DFT results

DFT-r2SCAN gives LaPt2ZnSi2 [P-3m1] a ρ × λ parallel to the c axis of 18.52 10⁻¹⁶ Ω m². SCAN+rVV10 gives tetragonal VNb2W3 [P4/mmm] a volume per atom of 15.8 Å3/atom. PET-OMat-S (machine-learned potential) predicts that tetragonal Pd8Te [I4/mmm] (under uniaxial strain of +2% in the [001] direction) has a lowest optical phonon frequency at Γ (imaginary shown as negative) of 52.55 cm-1. r²SCAN+SOC predicts that orthorhombic SnGe2 [Imm2] has a theoretical band gap of 0.00 eV. GFN1-xTB (tight binding) predicts that GeSi5N8 [F-43m] (+1.6% uniaxial strain along [111]) has an energy relative to the unstrained structure of 3.263 meV per atom and a σ_uniaxial (tensile > 0) of 7.043 GPa. r²SCAN+D3(BJ) predicts that triclinic CuPS4 [P-1] has a theoretical band gap of 0.98 eV. HSE12s gives Sc3CoAl3Si2 [P-62m] a volume per atom of 16.3 Å3/atom. DFT-r2SCAN predicts that NiSn [P63/mmc] (+0.75% uniaxial strain along [0001]) has a lattice constant a of 3.936 Å, a unit cell dimension c of 5.081 Å, a density of 8.641 g/cm^3, an average nearest-neighbour interatomic distance of 2.572 Å, a shortest bond length from Sn to its first coordination sphere of 2.604 Å and a longest Sn–X distance (X = first-shell neighbor) of 2.604 Å. Experiment gives unstrained NiSn (NiAs type, P63/mmc) a = 4.05, c = 5.12 Å. DFT-HSE06 predicts that TaRh2B4 [Immm] (-1.5% uniaxial strain along [001]) has a near-Fermi-level density of states (DOS, window half-width ≈ 0.2 eV) of 0.171 states/eV per atom, an energy relative to the unstrained structure of 3.432 meV per atom and a σ_uniaxial (tensile > 0) of -7.764 GPa. HSEsol predicts that tetragonal Ru2FePd5 [I4/mmm] (remark: not the ground state) has a near-Fermi-level density of states (DOS, window half-width ≈ 0.2 eV) of 0.453 states/eV per atom, a spin polarization near the Fermi level of -46.06 % and a maximum spin magnetic moment on a single atom of 3.797 μB. PET-OMAD-S (machine-learned potential) gives rhombohedral Ta2NbV3 [R-3m] a Hill-averaged shear modulus G_H of 43.39 GPa, a Hill-averaged Young's modulus of 120.4 GPa, a maximum phonon frequency at Γ (simulation cell) of 368.0 cm-1, an energy of mixing ΔE_mix (reference states: TaV2 and TaNb2, both in space group Fd-3m) of 28.61 meV per atom, a ν_H of 0.388 and a speed of sound (longitudinal, polycrystalline) of 4.659 km/s. WC predicts that trigonal MgPd3Ni2 [P-3m1] has a near-Fermi-level density of states (DOS, window half-width ≈ 0.2 eV) of 1.260 states/eV per atom, a spin polarization near the Fermi level of -64.48 % and a maximum spin magnetic moment on a single atom of 0.602 μB.